First-principles data

* TiSiO4 in F-43m, +1.2% shear strain between [110] and [001]: PBE strain energy 0.301 meV per atom, σ_shear 0.413 GPa
* Co₃GeRuSi₃ in R3, #146, +1.5% biaxial strain in the (0001) plane, other dimensions held: PET-OMat-S (machine-learned potential) strain energy 7.091 meV per atom, mean in-plane stress (negative in compression) 6.093 GPa
* EuIn2As2 in P63/mmc, +2% uniaxial strain along [1-100], other dimensions held: MACE-MPA-0 (machine-learned potential) strain energy 2.737 meV per atom, σ_uniaxial (tensile > 0) 1.513 GPa
* Al₄AsIn₄P₄Sb₃ in R3m, #160, -0.5% biaxial strain in the (0001) plane: PET-MAD-S 1.6 (machine-learned potential) strain energy 0.567 meV per atom, mean in-plane stress (negative in compression) -0.664 GPa
* InNbV₂ in Ama2, #40, +1.5% biaxial strain in the (001) plane: PET-OMat-S (machine-learned potential) strain energy 3.722 meV per atom, mean in-plane stress (negative in compression) 2.188 GPa
* tetragonal BaO₃Ti in P4mm, #99, +2% biaxial strain in the (110) plane: BLYP (remark: doubtful: it relaxed to a cell whose proportions differ from the given one's by over 8%) strain energy 6.070 meV per atom, mean in-plane stress (negative in compression) 3.486 GPa
* Ga₈Se₇Te in P3m1, #156, -1.6% biaxial strain in the (0001) plane: PET-OMat-S+D3(BJ) (machine-learned potential) strain energy 4.379 meV per atom, mean in-plane stress (negative in compression) -1.794 GPa
* CdZnTe2 in P-4m2, -2.4% biaxial strain in the (110) plane: PET-OMat-S (machine-learned potential) strain energy 5.803 meV per atom, mean in-plane stress (negative in compression) -1.210 GPa